crystal; symmetry; system; theory; remark; largest shift of a host atom [Å]
Ta3TiC2Sn2; P3m1; neutral N interstitial, 32-atom cell; r2SCAN meta-GGA; -; 0.298
Mg3Y3PdGa2; P31m; neutral Y interstitial, 27-atom cell; r2SCAN meta-GGA; doubtful: a label or description may not fit the structure that was computed; 3.192